Computed values

Compound; Space group; Theory; Remark; Surface energy [J/m²]
ThPt(210); #221; DFT-PBE; perhaps lowered by a distortion; 1.0